{"formula": "rhombohedral PbZrO3", "sg": "R3c", "xc": "r2SCAN", "remark": "doubtful: two programs disagree under PBEsol", "elastic constant C11 [GPa]": 206.4, "elastic constant C12 [GPa]": 78.18, "elastic constant C33 [GPa]": 140.8, "Poisson's ratio (Hill average)": 0.252, "longitudinal speed of sound in a polycrystal [km/s]": 4.600}
{"formula": "Cd5ZnS5Te", "sg": "Cm", "case": "As-on-S substitution (As_S) (site 3 of 5), 1 of 15 replaced", "xc": "r2SCAN", "lattice constant a [Å]": 15.62, "lattice constant b [Å]": 4.090, "lattice constant c [Å]": 10.09, "mean distance from the doped site to its 4 nearest neighbours [Å]": 2.506, "change in volume per atom [%]": 0.558}
{"formula": "Ti3TaAl8", "sg": "Amm2", "case": "neutral missing Ti atom (V_Ti) (site 1 of 3), 36-atom supercell, referenced to the pure elements", "xc": "r2SCAN", "defect formation energy [eV]": 2.05}
{"formula": "NbNi3", "sg": "R-3m", "case": "(0001) surface, 12.8 Å film", "xc": "PBEsol", "work function [eV]": 4.97}